Calculated properties

With r2SCAN meta-GGA, we obtain for Mo at the (11-23)[1-100] symmetric tilt grain boundary of hcp Ru (1 solute atom per 0.83 nm²) (remark: only its sign was checked against measurements; the host has moments that may be an artifact) a Δ(2γ_int) per solute atom in the Rice-Wang model, solute at its most stable site on either fracture surface (negative = embrittling) of 0.05 eV and a change in ideal work of separation per area, solute in its most stable free-surface site on either side of 0.01 J/m^2.
With r2SCAN meta-GGA, we obtain for Pca2₁ HfO2 with 12.5% Sc on cation sites and 6.25% F on anion sites (zero external stress, one special quasi-random Hf28Sc4O60F4 cell, domain-wall-free switching with interchange of the spacer and polar layers) (remark: the same calculation in r2SCAN+rVV10 missed its lab check; another path to the same state is lower; real films switch at far lower fields) an intrinsic coercive field for forward switching, from the steepest slope of the energy path of 19.1 MV/cm and a backward intrinsic coercive field (maximum-slope estimate from the switching path) of 15.1 MV/cm.
With HSE06 on r2SCAN geometries, we obtain for (100) cleavage through a layer of substitutional P on Si sites in Si in Fd-3m (phosphorus sheet concentration 1.69/nm², equivalent to 1 in every 4 primitive planar cells, neutral supercell, split at an interlayer distance of 1.36 Å) (remark: not checked against measurements) a relaxed ΔW_sep per P atom (bulk-to-surface E_seg, negative if embrittling) of -1.52 eV, a relative change in relaxed cleavage energy compared with the pristine crystal of -14.3 % and an ideal work of separation to form two relaxed surfaces of 2.46 J/m^2.
Calculations on CH3CH2C adsorbed on the (010) surface of ScSi with mixed Sc/Si termination (lattice parameters c < a < b) with r2SCAN+rVV10//rev-vdW-DF2 (remark: the same calculation in rev-vdW-DF2 missed its lab check; the program warned about an electronic state) yield an E_f (vs. CH4(g), H2(g)) of 2.87 eV.